{"formula": "monoclinic FeThGe2", "sg": "P2_1/m, No. 11", "case": "(0 1 0) surface", "xc": "DFT-r2SCAN", "workfunction [eV]": 3.93}
{"formula": "La3AlN", "sg": "P63/mmc", "case": "(11-22) surface", "xc": "DFT-r2SCAN", "workfunction [eV]": 2.83}
{"formula": "tetragonal Au5HfY", "sg": "P4/nmm, No. 129", "case": "(1 1 0) surface", "xc": "DFT-r2SCAN", "workfunction [eV]": 4.18}
{"formula": "tetragonal Zr2HfP", "sg": "P4_2/n, No. 86", "case": "(1 1 0) surface", "xc": "DFT-r2SCAN", "workfunction [eV]": 3.18}
{"formula": "B1 indium arsenide", "case": "(1 1 0) surface", "xc": "DFT-r2SCAN", "workfunction [eV]": 4.51, "observed": "InAs (F-43m): work function 4.9 eV (single crystal, (110) face, n-type)"}
{"formula": "tetragonal AlGa2Zr", "sg": "I4/mmm, No. 139", "case": "(1 1 4) surface", "xc": "DFT-r2SCAN", "workfunction [eV]": 3.60}
{"formula": "trigonal AgBa6S5", "sg": "P-3m1, No. 164", "case": "(01-12) surface", "xc": "DFT-PBEsol", "workfunction [eV]": 2.28}
{"formula": "MgHf3O", "sg": "Pm-3m", "case": "(111) surface", "xc": "r2SCAN+rVV10", "workfunction [eV]": 4.29}
{"formula": "TiRu4AlSi2", "sg": "P4/mmm", "case": "(111) surface", "xc": "DFT-r2SCAN", "workfunction [eV]": 4.50}
{"formula": "cubic PdFeTi2", "sg": "Fm-3m, No. 225", "case": "(1 1 1) surface", "xc": "DFT-r2SCAN", "workfunction [eV]": 3.78}
{"formula": "ScGa2As2Te2", "sg": "P-3m1", "case": "(0001) surface", "xc": "r2SCAN+rVV10", "workfunction [eV]": 5.26}
{"formula": "tetragonal Zn2CuNi12V", "sg": "P4/mmm, No. 123", "case": "(1 1 4) surface", "xc": "DFT-r2SCAN", "workfunction [eV]": 4.94}
{"formula": "CsCl-type CoFe", "case": "(2 1 0) surface", "xc": "DFT-r2SCAN", "workfunction [eV]": 4.33}
{"formula": "orthorhombic AlIn5Rh3Te", "sg": "Fmm2, No. 42", "case": "(0 1 0) surface", "xc": "DFT-PBEsol", "workfunction [eV]": 4.11}
{"formula": "Zr4AlC2", "sg": "P63/mmc", "case": "(10-11) surface", "xc": "DFT-r2SCAN", "workfunction [eV]": 3.35}
{"formula": "hexagonal Zr7Sc2N10", "sg": "P6_3/mmc, No. 194", "case": "(0001) surface", "xc": "DFT-r2SCAN", "workfunction [eV]": 6.47}
{"formula": "orthorhombic Bi2ZnCdCs2", "sg": "Ibam, No. 72", "case": "(1 0 1) surface", "xc": "r2SCAN+rVV10", "workfunction [eV]": 2.68}
{"formula": "orthorhombic TaTiB3", "sg": "Cmcm, No. 63", "case": "(0 1 0) surface", "xc": "DFT-r2SCAN", "workfunction [eV]": 4.41}
{"formula": "Ni2HfGa", "sg": "Fm-3m", "case": "(311) surface, no spin", "xc": "DFT-r2SCAN", "workfunction [eV]": 4.29}
{"formula": "orthorhombic Os5MnHf6", "sg": "Immm, No. 71", "case": "(0 1 1) surface, no spin", "xc": "DFT-r2SCAN", "workfunction [eV]": 3.72}
{"formula": "TiNbAl2", "sg": "I4/mmm", "case": "(213) surface", "xc": "DFT-PBEsol", "workfunction [eV]": 4.12}
{"formula": "D019 AlZr3", "case": "(10-10) surface", "xc": "DFT-r2SCAN", "workfunction [eV]": 3.34}
{"formula": "orthorhombic BiNiLa3", "sg": "Pnma, No. 62", "case": "(0 1 1) surface", "xc": "DFT-r2SCAN", "workfunction [eV]": 2.71}
{"formula": "NaV3N4", "sg": "P-3m1", "case": "(01-11) surface", "xc": "DFT-r2SCAN", "workfunction [eV]": 3.28}